DFT results

formula; symmetry; functional; magnetization M [μ_B/atom]
Sr5O4(O2); C2/m; HSEsol; 0.00
Cs2TlYI6; P21/c; r2SCAN+rVV10; 0.00